DFT results

Within PBE0-D3(BJ)//ωB97X-D3(BJ), the electron-induced loss of a singly charged chlorine cation from gas-phase WHCl4 leaving neutral WHCl3 and 2 free electrons (remark: not checked against measurements) is found to have a thermodynamic threshold (T = 0 K) of 15.92 eV.
the gas-phase dissociative ionization e⁻ + SiMe(OH)3 → Si(OH)3 + CH3⁺ + 2 e⁻ was studied in r2SCAN-D4//ωB97X-D3(BJ) (remark: not checked against measurements), where its thermodynamic threshold (T = 0 K) equals 13.95 eV.